{"formula": "AsIr2SbSe2", "sg": "No. 4", "case": "-0.75% uniaxial strain along [001]", "xc": "rMGGAC", "calculated direct gap E_g,dir [eV]": 2.013}
{"formula": "Y3LuSb2Te2", "sg": "Cm", "xc": "PET-OMAD-S (machine-learned potential)", "average volume per atom [Å³/atom]": 28.0}
{"formula": "I4KNaTl2", "sg": "No. 10", "case": "-3% uniaxial strain along [100]", "xc": "DFT (r2SCAN)", "unit cell dimension a [Å]": 8.207, "lattice constant b [Å]": 4.918, "c-axis lattice parameter [Å]": 8.683, "ρ [g/cm³]": 4.914, "nearest-neighbor distance averaged over all atoms [Å]": 3.391, "shortest bond length from Na to its first coordination sphere [Å]": 3.311}
{"formula": "CGe3Pb4", "sg": "No. 115", "case": "+3% biaxial strain in the (001) plane", "xc": "vdW-DF3-opt2", "average volume per atom [Å³/atom]": 29.1}
{"formula": "Pb4S2SeTe", "sg": "No. 99", "case": "+3% uniaxial strain along [100]", "xc": "rev-vdW-DF2", "average volume per atom [Å³/atom]": 30.8}
{"formula": "Ag2S2Se2SiZn", "sg": "No. 42", "xc": "PET-OMat-S (machine-learned potential)", "average volume per atom [Å³/atom]": 23.1}
{"formula": "Hf2Se4Te2Ti", "sg": "No. 156", "xc": "HSE06+D3(BJ)", "calculated E_g [eV]": 0.00}
{"formula": "CdI6Pb2", "sg": "No. 162", "case": "-2.25% biaxial strain in the (0001) plane, other dimensions held", "xc": "HSE06+D3", "lowest optical phonon frequency at Γ (imaginary shown as negative) [cm⁻¹]": 16.89}
{"formula": "Be2Cd2Se3S", "sg": "Cm", "xc": "DFT (r2SCAN)", "average volume per atom [Å³/atom]": 21.5}
{"formula": "As4Ge3", "sg": "No. 227", "xc": "PET-OMat-S (machine-learned potential)", "average volume per atom [Å³/atom]": 23.1}
{"formula": "YPdAs", "sg": "P-6m2", "xc": "optB88-vdW", "average volume per atom [Å³/atom]": 20.6}
{"formula": "GaInO8V2", "sg": "No. 12", "xc": "HSE06+BSE", "binding energy of the lowest Q = 0 exciton [eV]": 1.093, "photon energy of the first optically allowed exciton resonance [eV]": 3.758, "refractive index at 589 nm including excitonic effects": 2.125}
{"formula": "BiO3Sc", "sg": "No. 161", "xc": "GW (G₀W₀@r2SCAN)", "calculated E_g [eV]": 4.17}
{"formula": "AlN", "sg": "F-43m", "lab value": "band gap 5.4 eV (zincblende, 0 K)", "xc": "MS0", "calculated E_g [eV]": 3.98}
{"formula": "Cl4K2S", "sg": "No. 139", "xc": "DFT (PBEsol)", "remark": "doubtful", "harmonic mean of the directional hole effective masses [m₀]": 5.631}
{"formula": "CsMg4P3", "sg": "No. 123", "xc": "MACE-MPA-0 (machine-learned potential)", "remark": "without LO-TO splitting", "highest Γ-point phonon frequency [cm⁻¹]": 334}